HSE06 run on GeSi7 (P-4m2), Sb_Ge, 1-in-4 replacement finished: calculated widest gap near the Fermi level = 0.910 eV, calculated gap between filled and empty levels = 0.000 eV